Simulation summary

HSE06 on r2SCAN geometries run on a-Ga-Zn-O (cation ratio Ga:Zn = 1:2), Ga atom (bonded to 4 O; 3.19 Å from the defect) at an O vacancy holding two H (charge +2; as one H on metal and a hydroxyl; the missing O was bonded to 1 Ga and 3 Zn; nearest metals Ga at 1.7 Å, Zn at 2.1 Å, Zn at 2.3 Å, Zn at 2.9 Å and Ga at 3.4 Å) (remark: such values missed their lab check; a learned potential made the glass; the sign means little, as η is near 1) finished: quadrupole coupling C_Q of ⁷¹Ga = -11.4 MHz
LAK on r2SCAN geometries run on amorphous In-Ga-Zn oxide (In:Ga:Zn = 1:4:1), Ga atom (bonded to 4 O at 1.81 to 1.92 Å) (the lower in coupling of 2 such), defect-free, quenched sample 7 (remark: such values missed their lab check; a learned potential made the glass) finished: quadrupole coupling C_Q of ⁷¹Ga = -19.2 MHz
LAK on r2SCAN geometries run on a-In-Ga-O (cation ratio In:Ga = 3:1), Ga atom (bonded to 5 O; 3.61 Å from the defect) at an O vacancy (charge 0; the missing O was bonded to 3 In; nearest metals In at 1.6 Å, In at 2.2 Å, In at 2.6 Å, In at 2.8 Å and Ga at 3.0 Å) (remark: such values missed their lab check; a learned potential made the glass) finished: quadrupole coupling C_Q of ⁷¹Ga = 22.7 MHz
DFT-r2SCAN run on a-In-Ga-O (cation ratio In:Ga = 1:5), Ga atom (bonded to 5 O; 3.36 Å from the defect) at interstitial H (charge -1; as H on metal; nearest metals Ga at 1.5 Å, Ga at 2.2 Å, Ga at 2.6 Å, Ga at 3.2 Å and Ga at 3.3 Å) (remark: such values missed their lab check; a learned potential made the glass; usually not the lowest form at this charge) finished: quadrupole coupling C_Q of ⁷¹Ga = 18.1 MHz, field-gradient asymmetry η = 0.06
r2SCAN with semicore states run on amorphous Ga-Zn oxide (Ga:Zn = 2:1), Ga atom (bonded to 4 O at 1.80 to 1.94 Å), defect-free, quenched sample 6 (remark: such values missed their lab check; a learned potential made the glass) finished: quadrupole coupling C_Q of ⁷¹Ga = 22.8 MHz
LAK on r2SCAN geometries run on a-Ga-Zn-O (cation ratio Ga:Zn = 5:1), Ga atom (bonded to 4 O; 3.15 Å from the defect) at interstitial H (charge +1; as a hydroxyl; nearest metals Ga at 2.3 Å, Ga at 2.4 Å, Ga at 2.7 Å, Ga at 2.9 Å and Ga at 3.1 Å) (remark: such values missed their lab check; a learned potential made the glass) finished: quadrupole coupling C_Q of ⁷¹Ga = 17.4 MHz
HSE06 on r2SCAN geometries run on amorphous Ga-Zn oxide (Ga:Zn = 1:1), Ga atom (bonded to 4 O; 2.74 Å from the defect) at interstitial H (charge +1; as a hydroxyl; nearest metals Ga at 2.4 Å, Zn at 2.6 Å, Ga at 2.7 Å, Zn at 2.9 Å and Ga at 3.1 Å) (remark: such values missed their lab check; a learned potential made the glass) finished: quadrupole coupling C_Q of ⁷¹Ga = 16.2 MHz
LAK on r2SCAN geometries run on amorphous In-Ga-Zn oxide (In:Ga:Zn = 4:2:3), Ga atom (neighbours O at 1.84 and 1.88 Å; H at 1.56 and 1.67 Å; nearest metal Zn at 2.93 Å; 1.55 Å from the defect) at an O vacancy holding two H (charge 0; as two H on metals; the missing O was bonded to 1 In, 1 Ga and 2 Zn; nearest metals Ga at 1.6 Å, Zn at 1.9 Å, In at 2.5 Å, Zn at 2.7 Å and Zn at 3.4 Å) (remark: such values missed their lab check; a learned potential made the glass) finished: quadrupole coupling C_Q of ⁷¹Ga = -21.4 MHz, field-gradient asymmetry η = 0.08
LAK on r2SCAN geometries run on a-In-Ga-O (cation ratio In:Ga = 2:1), Ga atom (bonded to 4 O at 1.83 to 1.85 Å), pristine structure from quench run 4 (remark: such values missed their lab check; a learned potential made the glass) finished: quadrupole coupling C_Q of ⁷¹Ga = 13.9 MHz
DFT-r2SCAN run on a-In-Ga-O (cation ratio In:Ga = 1:1), Ga atom (with a share of the trapped electrons; neighbours O at 1.90, 1.90 and 2.00 Å; nearest metal Ga at 2.55 Å; 1.46 Å from the defect) at an O vacancy (charge 0; the missing O was bonded to 1 In and 2 Ga; nearest metals Ga at 1.5 Å, Ga at 1.7 Å, In at 2.3 Å, In at 3.5 Å and In at 3.6 Å) (remark: such values missed their lab check; a learned potential made the glass; the sign means little, as η is near 1) finished: quadrupole coupling C_Q of ⁷¹Ga = 25.3 MHz, field-gradient asymmetry η = 0.93
DFT-r2SCAN run on amorphous In-Ga-Zn oxide (In:Ga:Zn = 1:1:2), Ga atom (with a share of the trapped electrons; neighbours O at 1.87, 1.91 and 1.94 Å; nearest metal Zn at 2.46 Å; 1.51 Å from the defect) at an O vacancy with one H 2.1 Å away (charge -1; as H on metal; the missing O was bonded to 1 Ga and 3 Zn; the metals nearest to the vacant site are Ga at 1.5 Å, Zn at 1.7 Å, Zn at 1.8 Å, Zn at 2.0 Å and Zn at 3.3 Å) (remark: such values missed their lab check; a learned potential made the glass; it may ionize in a larger cell; metals trap two of the electrons, and in HSE06 such forms are almost never as stable as charge +1; the sign means little, as η is near 1) finished: quadrupole coupling C_Q of ⁷¹Ga = -18.3 MHz, field-gradient asymmetry η = 0.96
DFT-r2SCAN run on amorphous In-Ga-Zn oxide (In:Ga:Zn = 1:3:6), Ga atom (bonded to 4 O; 3.66 Å from the defect) at an O vacancy holding one H (charge -1; as H on metal; the missing O was bonded to 1 Ga and 3 Zn; nearest metals Zn at 1.7 Å, Ga at 1.8 Å, Zn at 2.1 Å, Zn at 2.1 Å and Ga at 3.4 Å) (remark: such values missed their lab check; a learned potential made the glass; it may ionize in a larger cell; metals trap two of the electrons, and in HSE06 such forms are almost never as stable as charge +1) finished: quadrupole coupling C_Q of ⁷¹Ga = 19.6 MHz, field-gradient asymmetry η = 0.28